Within r2SCAN+rVV10, Hg2ZnSe3 (Imm2) (temperature: 300) is found to have a four-phonon (4ph) share of scattering among the phonons responsible for heat transport at room temperature from the Peierls–Boltzmann equation in r2SCAN of 42.9 % and a cutoff MFP giving half of the total lattice thermal conductivity at room temperature by the BTE with the r2SCAN meta-GGA of 6.8 nm.
Within r2SCAN, tetragonal CsAgO (I4/mmm) is found to have an ε(0) of 7.0.
orthorhombic C4H7AsO2S2 (Fdd2) was studied in r2SCAN, static, by perturbation theory, where its maximum static SHG coefficient for parallel polarizations equals 2.33 pm/V and its static Kurtz–Perry effective NLO coefficient dKP equals 1.69 pm/V.
Within r2SCAN with the coupling to phonons, Ca4Rh3 (C2/c) is found to have a linear specific heat coefficient γel (r2SCAN, incl. any SOC correction) of 16.77 mJ/(mol K²).